Calculated properties

Zr3Si5C8 in P3m1 (+1% uniaxial strain along [0001]) was studied in HSE06, where its calculated minimum direct energy gap equals 1.512 eV.
ZrNbN2 in #123 was studied in PBE, where its DOS at E_F equals 0.413 states/eV per atom and its Fermi-surface average of v_F equals 9.010 10⁵ m/s.
NaCsGeF6 in F-43m was studied in PET-MAD-S 1.6 (machine-learned potential), where its volume equals 16.9 Å3/atom.
WV3Si2Ge2 in #6 was studied in optB88-vdW, where its density of states within about 0.2 eV of the Fermi energy equals 0.659 states/eV per atom.
Within PBE, Ti3VWC5 in #160 ([0001]–[1-100] shear strain: +4.5%) is found to have a density of states within about 0.2 eV of the Fermi energy of 0.400 states/eV per atom, an energy relative to the unstrained structure of 13.23 meV per atom and a shear stress τ of 9.442 GPa.
Ga5AlP6 in #6 (biaxial ε_∥ = +1.5%, (001) plane) was studied in PBEsol, where its lattice parameter a equals 6.763 Å, its lattice constant b equals 3.907 Å, its c lattice constant equals 9.360 Å, its theoretical density equals 3.769 g/cm³, its mean NN distance equals 2.359 Å and its shortest P nearest-neighbour distance equals 2.355 Å.
Within optB86b-vdW, TiNb2TaC4 in #10 (+1.6% biaxial (010) strain at constant perpendicular cell length) is found to have a density of states within about 0.2 eV of the Fermi energy of 0.360 states/eV per atom.
Within HSE06, a two-dimensional crystal of GeBi2Te4 is found to have a calculated minimum direct energy gap of 0.869 eV.
Within HSE03, W2SeTe3 in #156 is found to have a calculated band gap of 0.66 eV.
CoFe2 in Fmmm was studied in AM05, where its density of states within about 0.2 eV of the Fermi energy equals 0.792 states/eV per atom, its Fermi-surface average of v_F equals 3.491 10⁵ m/s, its spin polarization near E_F equals -31.21 % and its maximum local spin moment equals 2.480 μB.
Within PBEsol, CdZnTi2O6 in #146 (biaxial ε_∥ = -1%, (0001) plane) is found to have a lattice parameter a of 5.109 Å, a c lattice constant of 14.36 Å, a theoretical density of 5.669 g/cm³, a mean NN distance of 1.919 Å, a shortest Zn nearest-neighbour distance of 2.026 Å and a maximum distance from Zn to its first-shell neighbors of 2.230 Å.
B2 rhodium aluminide in #221 was studied in PBEsol, where its Fermi-surface average of v_F equals 5.092 10⁵ m/s, its G_VRH equals 100.1 GPa, its polycrystalline Young's modulus (Hill) equals 259.5 GPa, its c11 equals 314.5 GPa, its c12 equals 161.7 GPa and its c44 equals 119.8 GPa.